DFT results

* 3C-SiC, O replacing C (O_C), lowest formation energy configuration for each q: r2SCAN meta-GGA (remark: not checked against measurements) lowest principal value of the elastic dipole (positive if it expands the crystal) (charge 0) -3.1 eV, middle principal value of the elastic dipole (positive if it expands the crystal) (charge 0) -3.1 eV, highest principal value of the elastic dipole (positive if it expands the crystal) (charge 0) 8.9 eV
* absorbed moisture (a single H2O, molecular or as two -OH groups) in amorphous indium-gallium-zinc oxide with a metal atom ratio of 1:3:6: r2SCAN meta-GGA (remark: a learned potential made the glass; not checked against measurements, and a related check on crystals missed) standard deviation over sites beside voids of the energy as two hydroxyls less that as the whole molecule 0.36 eV
* amorphous Ga2O3, O atom (neighbours Ga at 1.85 Å (which has 4 O), Ga at 1.95 Å (6 O), Ga at 2.00 Å (6 O)), defect-free, melt-quenched sample 2, broadened by 1 eV, energy scale aligned to the experimental peak of ZnO: r2SCAN with half a core hole (remark: such values missed their lab check; a learned potential made the glass) onset of the O K-edge absorption (where the cross-section reaches 0.25 Mb) 532.87 eV, centroid of the O K-edge absorption (over 528 to 548 eV) 539.17 eV, peak energy of the O K-edge absorption (1st of 3 peaks) 534.7 eV, peak energy of the O K-edge absorption (2nd of 3 peaks) 537.3 eV, peak energy of the O K-edge absorption (3rd of 3 peaks) 539.2 eV
* breaking of the Si-O bond in a cluster model of SiO2, SiF3-OSiH3, on reaction with NH2O⁻ in the aqueous phase, extra explicit waters: 3, etchant: 1 M, mechanism: associative: ωB97M-V/SMD//B3LYP-D4 (remark: this method missed its lab check; no saddle was found, so a constrained structure stands in for it) electronic energy of the first transition state relative to the separated reactants (Si-N forms and H transfer) -20.7 kJ/mol
* Si in place of Al at the 180° domain wall on (21-30) in wurtzite AlN, an IDB* with a kink every 2½ cells, whose step moves those kinks, at +4% biaxial strain across the polar axis, charge +1, one defect per 83 Å² of wall: LDA on r2SCAN+rVV10 geometries (remark: not checked against measurements; uncorrected for its images' field, which can attract the wall) barrier for the wall to step through the defect (easier direction) 1.112 eV, barrier for the wall to step through the defect (harder direction) 1.114 eV, highest overall climb for the wall to pass the defect (easier direction) 1.174 eV, highest overall climb for the wall to pass the defect (harder direction) 1.221 eV
* amorphous TiO2 with 4.1 OH per nm², reaction Ru(tmm)(CO)3 → Ru(tmm)(CO)2* + CO (Ru(tmm)(CO)3 = tricarbonyl(trimethylenemethane)ruthenium) at a full inhibitor layer of pyridine (bound by pyridine + H* → C5H6N*; 1.4 per nm²), less one molecule per cell,, 1.46 nm² cell, gas at 10 Pa: transition-state theory on rev-vdW-DF2//r2SCAN+rVV10 (remark: not checked against measurements; an unconfirmed saddle; one patch of a glass that a learned potential made; with estimated vibrations) log10 of the net rate per site in s⁻¹, ignoring competing reactions (150 °C) -15.6, log10 of the net rate per site in s⁻¹, ignoring competing reactions (250 °C) -12.8, log10 of the net rate per site in s⁻¹, ignoring competing reactions (350 °C) -10.9
* a-InGaZnO (In:Ga:Zn = 1:1:2), In atom (neighbours O at 2.08, 2.09, 2.11, 2.24 and 2.28 Å; nearest metal Zn at 3.07 Å; 4.08 Å from the defect) at interstitial H (charge 0; as H on metal; nearest metals Zn at 1.6 Å, Zn at 2.1 Å, Zn at 2.8 Å, Zn at 3.2 Å and In at 3.3 Å): HSE06 on r2SCAN geometries (remark: a learned potential made the glass; the structure isn't a minimum in HSE06; this form is never the stable one in HSE06) net s spin on the atom (in its PAW sphere) -0.001 electrons, net p spin on the atom (in its PAW sphere) 0.000 electrons, net d spin on the atom (in its PAW sphere) 0.001 electrons
* CaHfO3 perovskite, P21/m phase, (001) film, biaxial strain of +3%: r2SCAN+rVV10 (remark: not checked against measurements) mean bond length of Ca 2.489 Å, shortest bond of Ca 2.360 Å, effective coordination number of Ca 6.4, largest displacement of Ca from its ideal site 0.29 Å, mean bond length of Hf 2.100 Å, shortest bond of Hf 2.054 Å
* interstitial H near the interface of amorphous Al2O3 on β-Ga2O3(-201), 1.2 Å into the amorphous Al2O3 from interface 2, bonded to 1 O at charge +1, bonded to 1 Ga at charge -1, Fermi level at the VBM of β-Ga2O3, against H2 molecules: HISS (remark: one site in one model; not checked against measurements) formation energy (charge +1) -4.22 eV, formation energy (charge 0) 2.40 eV, formation energy (charge -1) 5.22 eV
* a-InGaZnO (In:Ga:Zn = 1:2:1), O atom (neighbours Ga at 1.84 Å (which has 4 O), Ga at 1.89 Å (3 O), Zn at 2.02 Å (4 O); 2.66 Å from the defect) at an O vacancy (charge +1; the missing O was bonded to 1 In and 2 Ga; nearest metals Ga at 1.6 Å, Ga at 2.8 Å, In at 2.8 Å, In at 2.9 Å and Zn at 3.2 Å): LAK on r2SCAN geometries (remark: a learned potential made the glass; this form is never the stable one in HSE06) net s spin on the atom (in its PAW sphere) 0.008 electrons, net p spin on the atom (in its PAW sphere) 0.063 electrons
* the gas-phase reaction TaF2(OH)3 → TaF2(OH)2 + OH: PBE0-D3(BJ) Ta-O distance to the leaving ligand in the reactant 1.889 Å, total Wiberg-Mayer bond order to the leaving ligand 0.99, relaxed force constant of the bond that breaks 383 N/m, Bader charge on the leaving ligand in the reactant -0.58 e, electronic dissociation energy to unrelaxed fragments 538 kJ/mol
* amorphous Al2O3 with 7.2 OH per nm², reaction C2H5O* + H2O → EtOH + OH* at a full inhibitor layer of ethanol (bound by EtOH + OH* → C2H5O* + H2O; 5.4 per nm²), 1.11 nm² cell: r2SCAN+rVV10 (remark: this method missed its lab check on layers' densities and losses; one patch of a glass that a learned potential made; the reference surface relaxed to a lower form; the slab has a lower form) activation barrier (from the adsorbed state) 0.81 eV, transition-state energy (relative to the separated reactants) -0.05 eV, reaction energy (from the separated reactants to the adsorbed products) -0.20 eV, reaction energy (from the separated reactants to the separated products) 0.17 eV, desorption energy of the gaseous product 0.37 eV
* amorphous Si3N4 with F and NH surface densities of 4.3 and 4.3 nm⁻², respectively, etch step (*N)2SiF2 + HF(g) → (*N)SiF3 + *NH (HF breaking the Si-N back bond; once the site has reacted with 1 HF), central Si with r(Si–F) = 1.58, 1.58 Å and r(Si–N) = 1.72, 1.74 Å before reaction, scissile bond 1.72 Å, A_cell = 1.16 nm²: transition-state theory on RPBE//r2SCAN+rVV10 (remark: r2SCAN+rVV10 missed its lab check on barriers; its edge-sharing tetrahedra may be unusually reactive; one patch of a glass that a learned potential made; one site of one small amorphous model; the surface is metastable, as it has a lower form) log10 of the rate of crossing the barrier in s⁻¹ (from the gas at 1 Torr, per free site, 25 °C) -14.4, log10 of the rate of crossing the barrier in s⁻¹ (from the gas at 1 Torr, per free site, 250 °C) -7.1, log10 of the rate of crossing the barrier in s⁻¹ (from the gas at 1 Torr, per free site, 600 °C) -3.2, log10 of the rate constant of crossing the barrier in s⁻¹ (from the adsorbed state, 25 °C) -6.7
* H(ads) on Ru(0001) predosed with O to 11.8 atoms per nm², lateral cell area: 1.02 nm²: rev-vdW-DF2 (remark: this method missed its lab check on clean surfaces) formation energy (against H2(g)) -0.14 eV, change in adsorption energy from the clean surface (positive if weaker) 0.48 eV
* unimolecular decomposition of GaHI2(g) to GaHI(g) and I(g): B2GP-PLYP-D3(BJ)//ωB97X-D3(BJ) (remark: not checked against measurements) bond dissociation energy at 0 K 3.06 eV
* CsCl-type PdCu, after r2SCAN structural relaxation: DFT (PBEsol) mean Fermi velocity 6.33 ×10⁵ m/s